formula; symmetry; system; theory; VBM depth below vacuum [eV]
GeSi₅; No. 44; (010) slab, H-terminated 5.8 Å slab; PBE; 4.7
LaI₃; No. 148; sheet, layer count 1; HSE06@PBE; 7.4
ordered Cd₀.₅Zn₀.₅S₀.₅Se₀.₅; No. 156; (11-20) slab, 4.1 Å thick layer; PBE; 6.1
vacancy-ordered double perovskite Cs₂ZrI₆; -; (111) slab, 6.7 Å thick layer; HSE06@PBE; 6.3